Simulation summary

* BaCdAsF (P4/nmm, tetragonal), p-type transport: r2SCAN+SOC Seebeck coefficient S at T = 900 K and doping concentration 1e+18 cm⁻³ 666 μV K⁻¹, Seebeck coefficient S at T = 900 K and doping concentration 1e+19 cm⁻³ 472 μV K⁻¹, Seebeck coefficient S at T = 900 K and doping concentration 1e+20 cm⁻³ 280 μV K⁻¹, Seebeck coefficient S at T = 900 K and doping concentration 1e+21 cm⁻³ 110 μV K⁻¹
* RbY(SeO3)Cl2 (P-1), electrons: HSE06+SOC (remark: The electrons are so heavy that they may hop rather than move in bands, which the calculation assumes) Seebeck coefficient S at T = 900 K and doping concentration 1e+18 cm⁻³ -814 μV K⁻¹, Seebeck coefficient S at T = 900 K and doping concentration 1e+19 cm⁻³ -615 μV K⁻¹, Seebeck coefficient S at T = 900 K and doping concentration 1e+20 cm⁻³ -416 μV K⁻¹, Seebeck coefficient S at T = 900 K and doping concentration 1e+21 cm⁻³ -212 μV K⁻¹
* CuPt-ordered InAs0.5P0.5, p-type transport: r2SCAN+SOC (remark: The undoped crystal's own electrons and holes change the coefficient by 10 μV/K or more up to 10¹⁸ per cm³ at 600 K and up to 10¹⁹ at 900 K, and the second set's often at heavier doping and lower temperature too. Those values, of which some even have their sign reversed, hang on the gap, and on giving electrons and holes the same relaxation time. r2SCAN usually makes a gap too narrow. HSE06 gives these bands a gap of 0.74 eV) Seebeck coefficient S at T = 900 K and doping concentration 1e+18 cm⁻³ -7 μV K⁻¹, Seebeck coefficient S at T = 900 K and doping concentration 1e+19 cm⁻³ 414 μV K⁻¹, Seebeck coefficient S at T = 900 K and doping concentration 1e+20 cm⁻³ 257 μV K⁻¹, Seebeck coefficient S at T = 900 K and doping concentration 1e+21 cm⁻³ 110 μV K⁻¹
* Ba4Te3Se (Cmmm), electrons: r2SCAN+SOC Seebeck coefficient S at T = 900 K and doping concentration 1e+18 cm⁻³ -636 μV K⁻¹, Seebeck coefficient S at T = 900 K and doping concentration 1e+19 cm⁻³ -438 μV K⁻¹, Seebeck coefficient S at T = 900 K and doping concentration 1e+20 cm⁻³ -245 μV K⁻¹, Seebeck coefficient S at T = 900 K and doping concentration 1e+21 cm⁻³ -89 μV K⁻¹
* Rb2ZnI4 (P21/m), holes: HSE06+SOC Seebeck coefficient S at T = 900 K and doping concentration 1e+18 cm⁻³ 693 μV K⁻¹, Seebeck coefficient S at T = 900 K and doping concentration 1e+19 cm⁻³ 495 μV K⁻¹, Seebeck coefficient S at T = 900 K and doping concentration 1e+20 cm⁻³ 300 μV K⁻¹, Seebeck coefficient S at T = 900 K and doping concentration 1e+21 cm⁻³ 121 μV K⁻¹
* CsMnO4 (Pnma, orthorhombic), p-type transport: HSE06+SOC (remark: The holes are so heavy that they may hop rather than move in bands, which the calculation assumes) Seebeck coefficient S at T = 900 K and doping concentration 1e+18 cm⁻³ 902 μV K⁻¹, Seebeck coefficient S at T = 900 K and doping concentration 1e+19 cm⁻³ 704 μV K⁻¹, Seebeck coefficient S at T = 900 K and doping concentration 1e+20 cm⁻³ 506 μV K⁻¹, Seebeck coefficient S at T = 900 K and doping concentration 1e+21 cm⁻³ 307 μV K⁻¹
* AgPN2 (I-42d, tetragonal), n-type conduction: r2SCAN+SOC Seebeck coefficient S at T = 900 K and doping concentration 1e+18 cm⁻³ -544 μV K⁻¹, Seebeck coefficient S at T = 900 K and doping concentration 1e+19 cm⁻³ -348 μV K⁻¹, Seebeck coefficient S at T = 900 K and doping concentration 1e+20 cm⁻³ -165 μV K⁻¹
* Na2SO4-III, p-type transport: r2SCAN+SOC Seebeck coefficient S at T = 900 K and doping concentration 1e+18 cm⁻³ 814 μV K⁻¹, Seebeck coefficient S at T = 900 K and doping concentration 1e+19 cm⁻³ 616 μV K⁻¹, Seebeck coefficient S at T = 900 K and doping concentration 1e+20 cm⁻³ 418 μV K⁻¹, Seebeck coefficient S at T = 900 K and doping concentration 1e+21 cm⁻³ 226 μV K⁻¹